Crystal, Theory, Remark, Result
melt-quenched amorphous (La2O3)0.52(Al2O3)0.48, r²SCAN with HSE06's shift, a learned potential made the glass, calculated optical gap E_opt from Tauc extrapolation 5.68 eV; index of refraction at 633 nm 1.901
melt-quenched amorphous (SnO2)0.8(ZrO2)0.14(GeO2)0.06, DFT (r2SCAN), a learned potential made the glass, zero-frequency dielectric constant 16.0
melt-quenched amorphous (In2O3)0.418(SnO2)0.34(GeO2)0.241, r²SCAN+rVV10, a learned potential made the glass, mass per unit volume 6.457 g/cm³; elastic modulus (E) 112 GPa; average number of nearest neighbors per cation 5.59; mean nearest-neighbour bond distance 2.090 angstrom; ΔE_form -1.78 eV atom⁻¹
melt-quenched amorphous Ge10Sb28Se42S20, r²SCAN with HSE06's shift, "a learned potential made the glass; this method failed a lab check: Tauc gap, between like materials", calculated optical gap E_opt from Tauc extrapolation 1.75 eV
melt-quenched amorphous (B2O3)0.361(MgO)0.639, r²SCAN with HSE06's shift, a learned potential made the glass, calculated optical gap E_opt from Tauc extrapolation 6.30 eV; index of refraction at 633 nm 1.588
amorphous Si41Al30La29 oxynitride with 32% N, r²SCAN+rVV10, a learned potential made the glass, mass per unit volume 4.136 g/cm³; elastic modulus (E) 106 GPa; average number of nearest neighbors per cation 4.86; mean nearest-neighbour bond distance 2.067 angstrom; ΔE_form -2.66 eV atom⁻¹
melt-quenched amorphous Sn13Ge43Te39Se5, r²SCAN+rVV10, a learned potential made the glass, mass per unit volume 5.612 g/cm³; elastic modulus (E) 31.5 GPa; CN_avg 3.17; mean nearest-neighbour bond distance 2.720 angstrom; ΔE_form 0.0108 eV atom⁻¹
melt-quenched amorphous Ge21Te35S44, r²SCAN with HSE06's shift, "a learned potential made the glass; this method failed a lab check: Tauc gap, between like materials", calculated optical gap E_opt from Tauc extrapolation 1.00 eV
amorphous Sb60Ge5Te35, r²SCAN+rVV10, a learned potential made the glass, mass per unit volume 6.007 g/cm³; elastic modulus (E) 25.2 GPa; CN_avg 2.85; mean nearest-neighbour bond distance 2.880 angstrom; ΔE_form 0.0689 eV atom⁻¹
amorphous Hf53Ti24Lu15Sc8 oxide, DFT (r2SCAN), a learned potential made the glass, zero-frequency dielectric constant 18.7
amorphous La64Mg29Si7 oxide, r²SCAN with HSE06's shift, a learned potential made the glass, calculated optical gap E_opt from Tauc extrapolation 5.08 eV; index of refraction at 633 nm 1.989
melt-quenched amorphous (Al2O3)0.421(Y2O3)0.231(SiO2)0.347, r²SCAN with HSE06's shift, a learned potential made the glass, calculated optical gap E_opt from Tauc extrapolation 6.24 eV; index of refraction at 633 nm 1.736
melt-quenched amorphous (SiO2)0.701(B2O3)0.227(Y2O3)0.071, DFT (r2SCAN), a learned potential made the glass, zero-frequency dielectric constant 4.74
melt-quenched amorphous (Al2O3)0.29(SiO2)0.452(TiO2)0.168(BaO)0.09, r²SCAN with HSE06's shift, a learned potential made the glass, calculated optical gap E_opt from Tauc extrapolation 4.60 eV; index of refraction at 633 nm 1.671
melt-quenched amorphous (Al2O3)0.491(Ga2O3)0.295(WO3)0.214, DFT (r2SCAN), a learned potential made the glass, zero-frequency dielectric constant 10.1
melt-quenched amorphous Zr0.55Hf0.32Si0.07Al0.06O1.111N0.572, DFT (r2SCAN), a learned potential made the glass, zero-frequency dielectric constant 24.9
melt-quenched amorphous (SiO2)0.61(BaO)0.39, r²SCAN+rVV10, a learned potential made the glass, mass per unit volume 3.832 g/cm³; elastic modulus (E) 49.8 GPa; average number of nearest neighbors per cation 5.32; mean nearest-neighbour bond distance 2.265 angstrom; ΔE_form -3.15 eV atom⁻¹
melt-quenched amorphous (HfO2)0.857(Ta2O5)0.143, r²SCAN with HSE06's shift, a learned potential made the glass, calculated optical gap E_opt from Tauc extrapolation 5.03 eV; index of refraction at 633 nm 2.110
amorphous Al42Hf33Zr25 oxide, r²SCAN+rVV10, a learned potential made the glass, mass per unit volume 6.189 g/cm³; elastic modulus (E) 152 GPa; average number of nearest neighbors per cation 5.76; mean nearest-neighbour bond distance 2.018 angstrom; ΔE_form -3.51 eV atom⁻¹
melt-quenched amorphous (SiO2)0.639(B2O3)0.231(P2O5)0.129, r²SCAN+rVV10, a learned potential made the glass, mass per unit volume 2.161 g/cm³; elastic modulus (E) 46.0 GPa; average number of nearest neighbors per cation 3.71; mean nearest-neighbour bond distance 1.534 angstrom; ΔE_form -2.68 eV atom⁻¹
melt-quenched amorphous (SiO2)0.78(P2O5)0.099(CaO)0.121, r²SCAN with HSE06's shift, a learned potential made the glass, calculated optical gap E_opt from Tauc extrapolation 7.26 eV; index of refraction at 633 nm 1.497
melt-quenched amorphous (SiO2)0.72(GeO2)0.28, r²SCAN+rVV10, a learned potential made the glass, mass per unit volume 2.692 g/cm³; elastic modulus (E) 65.8 GPa; average number of nearest neighbors per cation 4.01; mean nearest-neighbour bond distance 1.657 angstrom; ΔE_form -2.62 eV atom⁻¹
glassy Ta0.39La0.35Si0.26O2.02, DFT (r2SCAN), a learned potential made the glass, zero-frequency dielectric constant 15.3
melt-quenched amorphous SiO1.172N0.552, a learned potential, -, density (d) 2.551 g/cm³; total atomic number density 76.68 atoms/nm³; coordination number averaged over all cations 3.995